Computed values

[r²SCAN] Pd6Ba2GeB in R-3m, #166: volume = 19.4 Å³ per atom
[r²SCAN] NiCaGeSi in Cmcm, #63: volume = 17.3 Å³ per atom